corundum (Al2O3), calcium–hydrogen complex (Ca_Al–H_i), charge +2, spin 1, about C1 symmetry, nucleus: Al with 6 O at 1.80 to 2.12 Å, 5.85 Å from the atom with the most spin by DD-PBE0 on HSE06 geometries (remark: the sign means little, as η is near 1) → ²⁷Al quadrupolar coupling constant -6.20 MHz
wurtzite AlN (P63mc), Cd on Al's site, charge +1, spin 1, about C1 symmetry, nucleus: Al with 4 N at 1.88 to 1.90 Å, 1.9 Å from the atom with the most spin, mean of 2 alike by DD-PBE0 on HSE06 geometries → ²⁷Al quadrupolar coupling constant 4.60 MHz, spin-up minus spin-down electron count in the atom's Voronoi cell -0.003 electrons